DFT results

compound; symmetry; functional; result
YMo4N5; No. 26; r2SCAN; "density 7.44 g/cm³; ΔE vs. competing phases -3 meV/atom; atomization energy per atom 5.91 eV atom⁻¹; electronic DOS g(EF) 0.23 per eV per atom"
AgAsO3; No. 148; r2SCAN; formation enthalpy -1.0 eV atom⁻¹
InWO; No. 2; r2SCAN+rVV10; volume per atom 18 Å^3/atom
RbOsO4; I41/a; r2SCAN; "maximum on-site magnetic moment 0.30 Bohr magnetons; μ0M 0.00 T; ferromagnetic stabilization energy relative to the lowest competing magnetic order -8 meV per magnetic atom"